First-principles data

1. vanadium tetraphosphide [C2/c], 600 K: r²SCAN lattice thermal conductivity 12 W/(m K), isotopically pure lattice thermal conductivity 12 W/(m K), lattice thermal conductivity in 100 nm grains 8.3 W/(m K), lattice thermal diffusivity 5.0 mm²/s, isochoric heat capacity 2.38 MJ/(m³ K), heat capacity weighted anharmonic linewidth percent of frequency 1.1
2. zirconium triselenide [P2$_{1}$/m], 600 K: r²SCAN+rVV10 lattice thermal conductivity (a) 2.1 W/(m K), lattice thermal conductivity (b) 3.6 W/(m K), lattice thermal conductivity (c) 0.52 W/(m K)
3. palladium selenite [P2$_{1}$/m], 300 K: r²SCAN+rVV10 lattice thermal conductivity (a) 12 W/(m K), lattice thermal conductivity (b) 11 W/(m K), lattice thermal conductivity (c) 3.3 W/(m K)
4. lanthanum beryllium aluminum sulfide La$_{3}$BeAlS$_{7}$ [P6$_{3}$], 300 K: r²SCAN lattice thermal conductivity 2.3 W/(m K), isotopically pure lattice thermal conductivity 2.3 W/(m K), lattice thermal conductivity in 100 nm grains 1.6 W/(m K), lattice thermal diffusivity 1.4 mm²/s, isochoric heat capacity 1.65 MJ/(m³ K), heat capacity weighted anharmonic linewidth percent of frequency 2.5